Calculated properties

r²SCAN+rVV10 predicts that the reaction Si-O + HBr → Si-Br + H-O of one molecule with one Si-O bond in standard-density a-SiO2 network prepared by the bond-switch technique (product state for one 1.62 Å Si–O bond chosen for a low-energy transition state, attacked Si bonded to 4 O, leaving O bonded to 2 Si with a bond angle of 122°) (remark: the glass is a bond-switching model; the attacked bond doesn't fully break) has an internuclear distance r between the attacked silicon and the leaving oxygen of 1.82 angstrom, a distance between the attacked Si and the Br of the molecule of 2.37 angstrom, a separation of the migrating hydrogen from the molecule-derived bromine of 2.40 angstrom and a distance of the transferred hydrogen atom from the leaving oxygen atom of 1.00 angstrom.
r²SCAN on r²SCAN+rVV10 geometries predicts that a C atom (in C4H10AlO; bonded to 2 H, O and C) of the adsorbed product of the step O-AlEt2* + H2O2 → O-AlEt(OEt)* + H2O (earlier: AlEt3 monomer binds at O-H and loses Et as C2H6) on hydroxyl-terminated α-Al2O3(0001) at a bridging OH coverage of 15.3 nm⁻² (adsorbate coverage of 0.73 per nm²) (remark: the product may have lower forms) has an initial-state Bader charge of C (no core hole) of 0.58 e, a Bader atomic charge q(C) in the core-hole final state, hole charge counted of -0.53 e and a Bader electron gain ΔN of the adsorbate in response to core ionization (overestimates the transferred charge) of 0.09.
HSE06 on r²SCAN geometries predicts that a single La interstitial in bond-switching amorphous SiO2 of ordinary density (charge state +2, EF at midgap, averaged over the lowest-energy site of each cell) (remark: not checked against measurements; the glass is a bond-switching model) has a formation energy with μ_La set to the energy of an isolated La atom of -4.95 eV.
DFT-r2SCAN gives (Mg, Mo) co-doped monoclinic HfO2 (P21/c) with 6.25% Mg and 6.25% Mo on the cation sites (zero stress, one Hf28Mg2Mo2O64 special quasirandom structure (SQS)) a mean static relative permittivity at constant strain of 19.6, a smallest principal component of the clamped static dielectric tensor of 15.7, an intermediate principal static dielectric constant at constant strain of 20.8 and a maximum principal value of the clamped static dielectric tensor (constant strain) of 22.3.
r²SCAN+rVV10//rev-vdW-DF2 gives RhH(CO)4* dissociation into RhH(CO)3* and CO* on O-precovered Rh(111) (7.9 O/nm²) (1.01 nm² surface supercell) (remark: the same calculation in rev-vdW-DF2 missed its lab check on clean surfaces' barriers; a ligand is bound by another atom than usual; the layer rearranges into a higher form than its reference, and a lower one may exist; an adsorbed state may be short-lived; it may split as it lands; the search may have missed a lower arrangement of the layer; no saddle, and the path may rise further; the slab's lower magnetic state isn't used) a maximum energy along the proposed reaction path, relative to the adsorbed reactant of 0.40 eV.
PBEsol with a finer k-mesh on r²SCAN+rVV10 geometries predicts that a shorted metal-ferroelectric-metal structure of Pca2_1 Hf0.5Zr0.5O2(001) with Ta-terminated TaN(111) as top and bottom electrodes (8 cation planes thick, ordered alloy, rock-salt TaN strained to fit the film, abrupt single-domain model, polarization counted from cubic fluorite, with 1/2 N added for each outermost cation at its top interface, at the top electrode) (remark: the same calculation in r2SCAN+rVV10 missed its lab check; an electrode reconstructed; includes any change in the interface's bonding) has a change in electron Schottky barrier height on polarization reversal (P away from minus toward the electrode) of 0.11 eV.
HSE06-D3(BJ)//r²SCAN+rVV10 predicts that the reaction Si-H* + Al(NMe2)3 → Si-Al(NMe2)2* + HNMe2 (ligand exchange on a hydrogen-ended surface) on Si(100)-(2×1), with one H on each dimer atom (1.18 nm² cell) (remark: its k-points omit Γ, so the gap may be too wide) has an E_LUMO − E_vac of the slab after reaction, with any gaseous byproduct removed of -3.05 eV.
r²SCAN+rVV10 predicts that non-polar orthorhombic (Pbcn) Hf0.5Zr0.5O2 with S on 1.56% of the anion sites (zero stress, one Hf16Zr16O63S special quasirandom structure (SQS)) has an average Bader charge per Hf atom of 2.73 e, an average Bader charge per Zr atom of 2.69 e, an average Bader charge per O atom of -1.36 e and an average Bader charge per S atom of -1.18 e.